Al12CaO19 [P63mc] | r2SCAN meta-GGA | mh* (ab plane) 1.2 m_0
Cl6Na2Re [R-3] | r2SCAN+rVV10 | mh* (ab plane) 3.1 m_0 | hole effective mass along c 3.5 m_0
C20H14F4O4 [P-1] | r2SCAN+rVV10 | mh* (∥ a) 1.4 m_0
In4Se3 [Pnnm] | r2SCAN+rVV10 | hole effective mass along b 0.12 m_0 | mh* (∥ a) 0.52 m_0 | hole effective mass along c 1.1 m_0